Calculated properties

KPmO2 in R-3m by HSE06 (remark: 4f levels left out) -> theoretical band gap 5.2 eV
Pd5Sr2P2 in P4/mmm by r2SCAN -> Re εr at 633 nm wavelength -0.08, imaginary permittivity ε″ at 633 nm 17
Al4Pt4Sr3 in I-43m by r2SCAN -> ħω_p (intraband, unscreened) 3.22 eV, energy of the lowest plasmon mode 10.80 eV, plasmonic FOM (−Re ε/Im ε) at 633 nm 0.00, αs (opaque sample) 41 %, luminous transmittance T_lum for a 10 nm thin film 25 %, average interband dielectric loss factor ε″ over the 800–2500 nm band 32
Ni6OF11 in Amm2 by HSE06 -> theoretical band gap 2.6 eV